Computed values

adsorbate-free Mo(110) surface, ordered monolayer of the thiol C8H18S (R-SH → RS* + ½ H2, R = octyl), 1-molecule cell, 4.77 molecules/nm²
functional: optB88-vdW on rev-vdW-DF2 geometries
remark: this kind of calculation missed its lab check; such changes were mostly too negative; noisy by about 0.05 eV
change in work function on coating: -2.02 eV

bare Cu(111), ordered monolayer of the phosphonic acid C12H24F3O3P (R-PO(OH)2 → RPO3H* + ½ H2, R = 12,12,12-trifluorododecyl), 3.04 molecules per nm², 1 per cell
functional: r2SCAN+rVV10 on rev-vdW-DF2 geometries
remark: this kind of calculation missed its lab check; such changes were mostly too negative
change in work function on coating: -0.37 eV

adsorbate-free W(110) surface, ordered monolayer of the phosphonic acid C12H24F3O3P (R-PO(OH)2 → RPO3H* + ½ H2, R = 12,12,12-trifluorododecyl), 1-molecule cell, 4.72 molecules/nm²
functional: optB88-vdW on rev-vdW-DF2 geometries
remark: this kind of calculation missed its lab check; such changes were mostly too negative; noisy by about 0.05 eV
change in work function on coating: -1.62 eV

bare monoclinic HfO2(001), ordered monolayer of the phosphonic acid C2H7O3P (R-PO(OH)2 → RPO3H* + H*, R = ethyl, H* on a surface anion), 2.53 molecules per nm², 2 per cell
functional: r2SCAN+rVV10 on rev-vdW-DF2 geometries
remark: this kind of calculation missed its lab check; such changes were mostly too negative; protons moved, so the layer isn't quite the equation's product; includes a rearrangement of the surface
change in work function on coating (the step in the vacuum level, with no band bending): -2.21 eV

clean alpha-Al₂O₃ (0001), ordered monolayer of the phosphonic acid C6H6F9O3P (R-PO(OH)2 → RPO3H* + H*, R = 1H,1H,2H,2H-perfluorohexyl, H* on a surface anion), 2-molecule cell, 2.04 molecules/nm²
functional: BEEF-vdW on rev-vdW-DF2 geometries
remark: this kind of calculation missed its lab check; such changes were mostly too negative; protons moved, so the layer isn't quite the equation's product; includes a rearrangement of the surface
change in work function on coating (the step in the vacuum level, with no band bending): 0.37 eV

bare rutile TiO2(110), ordered monolayer of the thiol C12H26S (R-SH → RS* + H*, R = dodecyl, H* on a surface anion), 2-molecule cell, 5.23 molecules/nm²
functional: rev-vdW-DF2
remark: this kind of calculation missed its lab check; sensitive to the slab's thickness; such changes were mostly too negative; not every molecule is bonded to the surface; protons moved, so the layer isn't quite the equation's product
change in work function on coating (the step in the vacuum level, with no band bending): -0.90 eV

pristine m-WO₃(001), ordered monolayer of the thiol C11H24OS (R-SH → RS* + H*, R = 11-hydroxyundecyl, H* on a surface anion), 2-molecule cell, 3.69 molecules/nm²
functional: BEEF-vdW on rev-vdW-DF2 geometries
remark: this kind of calculation missed its lab check; such changes were mostly too negative; protons moved, so the layer isn't quite the equation's product
change in work function on coating (the step in the vacuum level, with no band bending): -1.37 eV

bare Ru(0001), ordered monolayer of the phosphonic acid C10H6F17O3P (R-PO(OH)2 → RPO3* + H2, R = 1H,1H,2H,2H-perfluorodecyl), 2.27 molecules per nm², 1 per cell
functional: optB88-vdW on rev-vdW-DF2 geometries
remark: this kind of calculation missed its lab check; such changes were mostly too negative; noisy by about 0.05 eV
change in work function on coating: 0.29 eV